crystal  case  theory  remark  result
a free-standing (001) film of 6 cation layers cut from α-PbO2-type (Pbcn) GeO2  indexed on a 4.3 × 5.3 × 4.8 Å cell, 2×1 cell, with 2 H2O taken up on each face per 46 Å² cell  r2SCAN+rVV10  not checked against measurements; sensitive to the arrangement of H; the k-mesh can miss a band edge  electron affinity E_vac − E_C (bulk E_C, avg. of both faces) 4.84 eV
4-cation-layer (0001) free-standing slab of La2O3 in the hexagonal P-3m1 phase  indexed on a 3.9 × 3.9 × 6.1 Å cell, 2×2 cell, with 1 H2O taken up on each face per 53 Å² cell  r2SCAN+rVV10  not checked against measurements; it may have no barrier to the lower form; sensitive to the arrangement of H; only metastable; the k-mesh can miss a band edge  electron affinity E_vac − E_C (bulk E_C, avg. of both faces) 0.82 eV
slab model of the orthorhombic Pbcn ZrO2 (111) surface (free-standing, 5 cation layers)  indexed on a 5.0 × 5.6 × 5.2 Å cell, with 2 × (O replaced by NH) on each face per 48 Å² cell  one-shot HSE06 on r2SCAN+rVV10 orbitals and geometries  not checked against measurements; the Pbcn crystal isn't quite a minimum; it may have no barrier to the lower form; sensitive to the arrangement of H; only metastable; the k-mesh can miss a band edge  electron affinity averaged over both surfaces 1.49 eV; calculated energy band gap (counting any surface states) 4.95 eV
unsupported (100) slab of rutile TiO2 (space group P42/mnm) containing 6 cation layers  2×2 cell, with 1 × (3 O replaced by 2 N) on each face per 54 Å² cell  r2SCAN+rVV10  not checked against measurements; the k-mesh can miss a band edge  E_vac − E_CBM(bulk) at the surface with the higher vacuum level 5.19 eV; bulk-referenced electron affinity (lower-vacuum-level side) 5.14 eV
slab model of the orthorhombic Pbcn HfO2 (111) surface (free-standing, 5 cation layers)  indexed on a 4.9 × 5.7 × 5.2 Å cell, at -1.5% biaxial strain, bare  r2SCAN+rVV10  not checked against measurements; it may have no barrier to the lower form; only metastable; the k-mesh can miss a band edge  E_vac − E_CBM(bulk) at the surface with the higher vacuum level 2.26 eV; bulk-referenced electron affinity (lower-vacuum-level side) 2.12 eV
unsupported (101) slab of rutile SnO2 (space group P42/mnm) containing 2 cation layers  bare  r2SCAN+rVV10  not checked against measurements; the k-mesh can miss a band edge  electron affinity E_vac − E_C (bulk E_C, avg. of both faces) 6.15 eV
free-standing (110) film of zinc blende ZnO (F-43m) that is 10 cation layers thick  indexed on a 4.5 × 4.5 × 4.5 Å cell, 2×2 cell, with 3 HF taken up on each face per 58 Å² cell  one-shot HSE06 on r2SCAN+rVV10 orbitals and geometries  not checked against measurements; sensitive to the arrangement of H; the k-mesh can miss a band edge  electron affinity E_vac − E_C (bulk E_C, avg. of both faces) 5.08 eV
unsupported slab model of β-Ga2O3(-201) built from 4 cation layers of the C2/m crystal  indexed on a 12.2 × 3.0 × 5.8 Å cell, bare  one-shot HSE06 on r2SCAN+rVV10 orbitals and geometries  not checked against measurements; the k-mesh can miss a band edge  electron affinity E_vac − E_C (bulk E_C, avg. of both faces) 4.79 eV
isolated GaN(100) slab of 8 cation planes built from the B1 (Fm-3m) phase  2×2 cell, with 2 H2O taken up on each face per 36 Å² cell  one-shot HSE06 on r2SCAN+rVV10 orbitals and geometries  not checked against measurements; it may have no barrier to the lower form; sensitive to the arrangement of H; only metastable; the k-mesh can miss a band edge  electron affinity E_vac − E_C (bulk E_C, avg. of both faces) 0.16 eV